r2SCAN meta-GGA run on orthorhombic PdAgO3 in Cmmm, neutral point defect V_O (3-fold site), 30-atom cell, μ_i = μ_i(pure element) finished: defect formation energy = 1.4 eV
r2SCAN meta-GGA run on hexagonal LaZnSi in P6_3/mmc, neutral point defect V_La, 24-atom cell, μ_i = μ_i(pure element) finished: defect formation energy = 4.1 eV
PET-OMAD-S (machine-learned potential) run on triclinic Sn6As2Se3S in P-1, neutral point defect V_Se (site 2 of 2), 36-atom cell, μ_i = μ_i(pure element) finished: defect formation energy = 1.4 eV
HSE06 hybrid DFT run on orthorhombic ordered PtGe0.5Si0.5 in Pmc2_1, neutral point defect V_Pt (site 1 of 4), 32-atom cell, μ_i = μ_i(pure element) (remark: doubtful: it includes the strain energy of another functional's geometry) finished: defect formation energy = 1.8 eV
optB88-vdW run on monoclinic BaMg11Zn in C2/m, neutral point defect Mg_i, 52-atom cell, μ_i = μ_i(pure element) (remark: doubtful: it includes the strain energy of another functional's geometry) finished: defect formation energy = 1.2 eV
vdW-DF2 run on monoclinic Sc2Hf3NbN6 in C2/m, neutral point defect Sc_Hf (site 2 of 2), 36-atom cell, μ_i = μ_i(pure element) (remark: doubtful: it includes the strain energy of another functional's geometry) finished: defect formation energy = -0.9 eV
DFT (PBEsol) run on monoclinic InGa4AlSb6 in Cm, neutral point defect V_Sb (site 1 of 4), 36-atom cell, μ_i = μ_i(pure element) (remark: doubtful) finished: defect formation energy = 2.2 eV
r2SCAN meta-GGA run on MgMnAu14 in P4/mmm, neutral H interstitial, 32-atom cell, from the pure elements finished: defect formation energy = 1.1 eV
r2SCAN+rVV10 run on cubic Ba4Cu3O6Se in Im-3m, neutral point defect V_Cu, 28-atom cell, μ_i = μ_i(pure element) finished: defect formation energy = 1.7 eV
r2SCAN meta-GGA run on tetragonal Ti5TaIn4 in P4/mmm, neutral point defect V_Ta, 40-atom cell, μ_i = μ_i(pure element) finished: defect formation energy = 2.4 eV
HSE06 hybrid DFT run on tetragonal MgY2AlN in P4/mmm, neutral point defect Mg_Y, 40-atom cell, μ_i = μ_i(pure element) (remark: doubtful: it includes the strain energy of another functional's geometry) finished: defect formation energy = 1.7 eV
MACE-MPA-0 (machine-learned potential) run on rhombohedral Hf6NbC7 in R-3m, neutral point defect V_C (site 4 of 4), 42-atom cell, μ_i = μ_i(pure element) finished: defect formation energy = 1.5 eV
vdW-DF-C09 run on La2Ir3ZnGe4 in C222, neutral Ge vacancy (site 1 of 3), 30-atom cell, from the pure elements (remark: doubtful: it includes the strain energy of another functional's geometry) finished: defect formation energy = 1.7 eV
DFT (PBEsol) run on tetragonal Mg4AuCu in I422, neutral point defect Mg_Cu, 48-atom cell, μ_i = μ_i(pure element) finished: defect formation energy = 0.6 eV
r2SCAN+D3(BJ) run on Sc5Ag4Al in P4/mmm, neutral Al vacancy, 40-atom cell, from the pure elements (remark: doubtful: it includes the strain energy of another functional's geometry) finished: defect formation energy = 2.0 eV
r2SCAN meta-GGA run on tetragonal Rb2KTeH in P4/mmm, neutral point defect V_H, 40-atom cell, μ_i = μ_i(pure element) finished: defect formation energy = 1.2 eV
r2SCAN-L run on tetragonal ZrPd6Zn in P4/mmm, neutral point defect Zn_Pd (site 2 of 2), 32-atom cell, μ_i = μ_i(pure element) (remark: doubtful: it includes the strain energy of another functional's geometry) finished: defect formation energy = -0.5 eV
MACE-MPA-0 (machine-learned potential) run on trigonal Au4AgCu2Sn5 in P3m1, neutral point defect V_Au (site 4 of 4), 36-atom cell, μ_i = μ_i(pure element) finished: defect formation energy = 0.8 eV
MACE-MPA-0 (machine-learned potential) run on tetragonal La2ZrPd9 in P4/mmm, neutral point defect Pd_i, 24-atom cell, μ_i = μ_i(pure element) finished: defect formation energy = 1.8 eV
rVV10 run on triclinic Cd4Hg3Te7 in P1, neutral point defect Cd_Hg (site 3 of 3), 28-atom cell, μ_i = μ_i(pure element) (remark: doubtful: it includes the strain energy of another functional's geometry) finished: defect formation energy = -0.7 eV
SevenNet-l3i5 (machine-learned potential) run on monoclinic Zr2TiPtSi4 in Pm, neutral point defect Zr_Ti, 32-atom cell, μ_i = μ_i(pure element) finished: defect formation energy = 0.0 eV
DFT (PBEsol) run on monoclinic CaYIr2Ga in C2, neutral point defect Ca_Y, 35-atom cell, μ_i = μ_i(pure element) finished: defect formation energy = 0.8 eV
SevenNet-0 (machine-learned potential) run on rhombohedral SnGe5Si8 in R3m, neutral point defect Ge_i, 42-atom cell, μ_i = μ_i(pure element) finished: defect formation energy = 1.5 eV
PET-OMat-S (machine-learned potential) run on cubic CoAgAl2 in Fm-3m, neutral point defect Co_Ag, 32-atom cell, μ_i = μ_i(pure element) finished: defect formation energy = -1.6 eV